When trigonal Ga₂AlN₂P (P3m1) is calculated with PET-OMAD-S (machine-learned potential), the bulk modulus is 133 GPa.

We ran r²SCAN on tetragonal MgMnSn (P4/nmm) and found that its energy of formation is -0.16 eV per atom.

When orthorhombic cobalt monoboride (Cmcm) (+3.38% shear, axes [010] and [100]) is calculated with LDA, the density of states within about 0.2 eV of the Fermi level is 0.353 states/eV per atom and the mean Fermi velocity is 3.203 10⁵ m/s.

We ran r²SCAN+D3(BJ) on Zr3Te2 (I4/mmm) and found that its lattice constant a is 3.745 Å, its lattice constant c is 18.14 Å, its density is 6.903 g/cm³, its mean distance to the nearest neighbour is 2.947 Å and its mean distance from Zr to its 10 nearest neighbours is 3.171 Å.

We ran rev-vdW-DF2 on rhombohedral AlSiS (R3̄m) (under 4 GPa pressure) (remark: without LO-TO splitting) and found that its top optical phonon is 533 cm⁻¹.

We ran HSE06 on rhombohedral SbAl₂B₂As₅ (R3m) and found that its calculated band gap is 0.00 eV.

We ran MACE-MPA-0 (machine-learned potential) on A15 V₃Au (-1.2% equibiaxial strain in (001)) (remark: without LO-TO splitting) and found that its top optical phonon is 218 cm⁻¹.

We ran PBEsol on ZrVIr (Imma) and found that its volume is 16.1 Å³ per atom.

When Ti2AlN (P63/mmc) is calculated with r²SCAN, the volume is 13.1 Å³ per atom.

When monoclinic Zr₂InS₄ (P2/m) is calculated with PBEsol, the energy of formation is -1.38 eV per atom.

When trigonal Na₂ThAs₂ (P3̄m1) (+2.4% equibiaxial strain in (112̄0)) is calculated with r²SCAN+SOC, the energy relative to the unstrained cell is 8.209 meV/atom and the mean in-plane stress, positive in tension is 1.990 GPa.

We ran PBEsol on monoclinic LuVS₄ (C2/c) and found that its energy of formation is -1.19 eV per atom.